DFT results

| Crystal | Space group | System | Method | Remark | Result |
|---|---|---|---|---|---|
| La2SiO2 | I4/mmm | - | HSE06 | - | calculated band gap 0.00 eV |
| Pu2Co | P-62m | (0001) plane strained biaxially by +2.4% | PBEsol | - | calculated band gap 0.00 eV |
| Y2AuPd3 | P4mm | +1.5% uniaxial strain along [100], other dimensions held | PBEsol | doubtful | density of states within about 0.2 eV of the Fermi level 0.438 states/eV per atom |
| ScFeAl2 | Cmcm | spins ferromagnetic | optPBE-vdW | - | net moment 0.00 μB per atom |
| Pb3SnS4 | Cmmm | - | r2SCAN | - | density 6.891 g/cm³; mean distance to the nearest neighbour 2.952 Å; lattice constant a 8.398 Å; lattice constant b 11.87 Å; lattice constant c 4.198 Å; mean distance from the S site to its 6 nearest neighbours 2.969 Å |
| Ca2Pd3AgGa4 | P-4m2 | +0.5% biaxial strain in the (001) plane | r2SCAN | - | volume 19.2 Å³ per atom |
| Nb6Mo | R-3 | - | r2SCAN | - | volume 17.6 Å³ per atom |
| Mg3SnSeTe3 | R3m | - | HSE06 | - | calculated band gap 0.61 eV |
| In2Mg2O5 | P-3m1 | - | r2SCAN+rVV10 | - | hole mass (harmonic mean over directions) 1.224 m_e |
| VPd5 | Cmmm | (100) plane strained biaxially by -2.4% | PBEsol+SOC | - | density of states within about 0.2 eV of the Fermi level 1.015 states/eV per atom; largest spin moment on one atom 0.690 μB; largest orbital moment on one atom, in size 0.010 μB |
| Ta2Nb9 | C2/m | - | PBEsol | - | volume 17.5 Å³ per atom |
| Rb3CoH6 | Fm-3m | -1.2% biaxial strain in the (111) plane | PBEsol | - | median energy of the optical transitions 6.278 eV; energy relative to the unstrained cell 0.820 meV/atom; mean in-plane stress, positive in tension -0.596 GPa |